First-principles data

Si: the Si(001) surface with 2 Ge and 3 H added, structure ab777f | PBEsol | ΔE vs. initial structure: -0.04 eV